Calculations on Ni₂CuSn (#225) (ε_[001] = -0.75%, uniaxial) with PBEsol yield a near-Fermi-level density of states (DOS, window half-width ≈ 0.2 eV) of 0.536 states/eV per atom, a ⟨v_F⟩ of 6.235 10⁵ m/s, an energy relative to the unstrained structure of 0.040 meV atom⁻¹ and a uniaxial stress (tension positive) of -0.084 GPa.

Calculations on V2WSi6 (C222) (+1% uniaxial strain along [001]) with r²SCAN yield a near-Fermi-level density of states (DOS, window half-width ≈ 0.2 eV) of 0.449 states/eV per atom, an energy relative to the unstrained structure of 1.784 meV atom⁻¹ and a uniaxial stress (tension positive) of 4.072 GPa.

Calculations on CsKIn₂Pb₂ (#99) with r²SCAN (remark: doubtful: the k-mesh, or the interpolation on it, may be too coarse) yield a near-Fermi-level density of states (DOS, window half-width ≈ 0.2 eV) of 0.191 states/eV per atom.

Calculations on Pd5GaP (P4/mmm) with AM05 yield a near-Fermi-level density of states (DOS, window half-width ≈ 0.2 eV) of 0.128 states/eV per atom.

With r²SCAN+D3(BJ), we obtain for V₂ReS₆ (#8) (ε_[010] = -1.5%, uniaxial) a near-Fermi-level density of states (DOS, window half-width ≈ 0.2 eV) of 0.406 states/eV per atom, an energy relative to the unstrained structure of 2.572 meV atom⁻¹ and a uniaxial stress (tension positive) of -3.235 GPa.

Calculations on β1-Cu₃Al (#225) (ε_[111] = -0.5%, uniaxial) with r²SCAN yield a near-Fermi-level density of states (DOS, window half-width ≈ 0.2 eV) of 0.253 states/eV per atom, a ⟨v_F⟩ of 12.30 10⁵ m/s, an energy relative to the unstrained structure of 0.330 meV atom⁻¹ and a uniaxial stress (tension positive) of -1.487 GPa.

Calculations on Cs₂Lu₂Bi₂S (#139) (ε_[100] = +1.6%, uniaxial) with HSE06 yield a near-Fermi-level density of states (DOS, window half-width ≈ 0.2 eV) of 0.195 states/eV per atom.

Calculations on AuZn₅ (#189) with SCAN yield a near-Fermi-level density of states (DOS, window half-width ≈ 0.2 eV) of 0.155 states/eV per atom.

With PBEsol, we obtain for YRuPO (#129) (biaxial ε_∥ = +0.5%, (001) plane) a near-Fermi-level density of states (DOS, window half-width ≈ 0.2 eV) of 0.319 states/eV per atom, an energy relative to the unstrained structure of 0.626 meV atom⁻¹ and an average in-plane stress (tensile positive) of 1.295 GPa.

Calculations on InBi (indium bismuthide) (#129) (biaxial ε_∥ = +2.4%, (110) plane) with PBEsol (remark: doubtful: it relaxed to a cell whose proportions differ from the given one's by over 8%) yield a near-Fermi-level density of states (DOS, window half-width ≈ 0.2 eV) of 0.257 states/eV per atom, a ⟨v_F⟩ of 6.255 10⁵ m/s, an energy relative to the unstrained structure of 6.798 meV atom⁻¹ and an average in-plane stress (tensile positive) of 1.429 GPa.

With HSE06, we obtain for Sr2Rh2GeSi (P4mm) a near-Fermi-level density of states (DOS, window half-width ≈ 0.2 eV) of 0.384 states/eV per atom.

With LDA, we obtain for Ni2Se3 (R-3m) (on the lattice of Pd2Se3) a near-Fermi-level density of states (DOS, window half-width ≈ 0.2 eV) of 0.699 states/eV per atom.

With vdW-DF-C09, we obtain for Ti₂Mn₄Al₃ (#164) a near-Fermi-level density of states (DOS, window half-width ≈ 0.2 eV) of 0.589 states/eV per atom, a spin polarization near the Fermi level of -84.76 % and a maximum local spin moment of 1.397 μ_B.

With TM, we obtain for Au₄Ag₂In₃ (#12) (remark: doubtful: it relaxed to a cell whose proportions differ from the given one's by over 8%) a near-Fermi-level density of states (DOS, window half-width ≈ 0.2 eV) of 0.299 states/eV per atom.

Calculations on Zn₃CuS₄ (#215) with HSEsol yield a near-Fermi-level density of states (DOS, window half-width ≈ 0.2 eV) of 0.443 states/eV per atom.

Calculations on RuAg₄Cu₅ (#156) with MS-PBEl yield a near-Fermi-level density of states (DOS, window half-width ≈ 0.2 eV) of 0.439 states/eV per atom, a spin polarization near the Fermi level of 7.09 % and a maximum local spin moment of 0.687 μ_B.